Simulation summary

Task: estimate the r2SCAN result for Hg2Cu3 (C2/m).
Answer: density of states within about 0.2 eV of the Fermi level 0.285 states/eV per atom, shear modulus (Hill average) 23.77 GPa, Young's modulus (Hill average) 66.19 GPa, Poisson's ratio (Hill average) 0.393, longitudinal speed of sound in a polycrystal 3.245 km/s and transverse speed of sound in a polycrystal 1.365 km/s

Task: estimate the LAK result for L12 TiCo3 (Pm-3m) (+2.4% biaxial strain in the (110) plane, other dimensions held) (remark: doubtful).
Answer: density of states within about 0.2 eV of the Fermi level 0.620 states/eV per atom, mean Fermi velocity 2.992 10⁵ m/s, spin polarisation near the Fermi level -81.52 % and largest spin moment on one atom 1.469 μB